Simulation summary

Hf3Si (Pm-3n), Ta dopant on a Hf site, 1 in 24 by rev-vdW-DF2 (remark: doubtful: it includes the strain energy of another functional's geometry) -> ΔE_sub 0.15 eV
BaV3O8 (P21/m), S substituting for O (site 3 of 6), 1 in 32 by HSE12 -> calculated energy separation between the highest filled and lowest empty states 3.442 eV, total spin magnetic moment of the cell 4 μB, max. atomic spin moment ms 0.781 μB